DFT results

## InAl4Sb5 in Imm2
HSE06 results
computed energy band gap: 1.57 eV

## La2AuAgSb4 in P-4m2, In substituting for Ag, 1 in 4
PBEsol results
remark: doubtful
substitution energy: 0.27 eV

## Cs2SiCl6 in Fm-3m
r2SCAN results
formation energy per atom: -1.79 eV atom⁻¹

## Ge7C in P3m1, #156, silicon substitutional on germanium (site 5 of 7), 1 in 28
r2SCAN results
near-Fermi-level density of states (DOS, window half-width ≈ 0.4 eV): 0.107 states/eV per atom